Simulation summary

At the r²SCAN level, V4Zn2CN (space group P-3m1) shows a modulus of elasticity in shear of 118 GPa, a Young's modulus of 288 GPa, a negative ratio of transverse to axial strain of 0.22, a density of 6.40 g/cm3, an incompressibility K of 170 GPa and an elastic anisotropy (universal index) of 0.07. At the r²SCAN level, Pt2AuSn4 (space group R-3m) shows a modulus of elasticity in shear of 27.7 GPa, a Young's modulus of 76.3 GPa, a negative ratio of transverse to axial strain of 0.38, a density of 11.4 g/cm3, an incompressibility K of 105 GPa and an elastic anisotropy (universal index) of 1.3.